ordered CdS₀.₆₂₅Te₀.₃₇₅ [Cm], P_S defect (site 5 of 5), 1 in every 10 substituted | BLYP (remark: doubtful: it includes the strain energy of another functional's geometry) | substitution energy: 1.8 eV
UBi₂O₆(112̄0) slab [P3̄m1], thickness t = 5.8 Å | HSE | surface energy: 0.2 J/m²
TiVCrMn [P4mm], (110) surface, 6.1 Å film | r²SCAN (remark: doubtful: the cells may be in different spin or electronic states, so their differences needn't come from the stated change) | magnetic moment: 0.7 μB per atom
Nb₄W₃ [R3̄m] | HSE | theoretical band gap: 0.0 eV
Zr2TiMoC4 [R3m] | GGA-PBEsol | density of states within about 0.4 eV of the Fermi level: 0.290 states/eV per atom
W₂IrPt(110) slab [P4/mmm], thickness t = 9.6 Å | r2SCAN+rVV10+SOC | surface energy: 3.7 J/m²
TiNiSi4 [C2/m], neutral B interstitial, 36-atom cell | HSE | density of states within about 0.4 eV of the Fermi level: 0.221 states/eV per atom
BaNbP₂O₈ [C2/m] | r2SCAN+D3(BJ) (remark: doubtful: the average over energy may be far from the value at the Fermi level itself, and can even change the other way) | density of states within about 0.4 eV of the Fermi level: 0.432 states/eV per atom
FrCdP(100) slab [P4/nmm], thickness t = 9.0 Å | N12-SX | ionization energy: 3.0 eV
LaH2I [P-3m1], sheet, 1 layer | r2SCAN+D3(BJ)+SOC | electron affinity: 3.7 eV
Au₆Cu₅(001) slab [Immm], thickness t = 5.9 Å | GGA-PBEsol | density of states within about 0.2 eV of the Fermi level: 0.296 states/eV per atom
LaYAsSb [R3m] | r²SCAN | lattice constant a: 4.374 Å | lattice constant c: 21.56 Å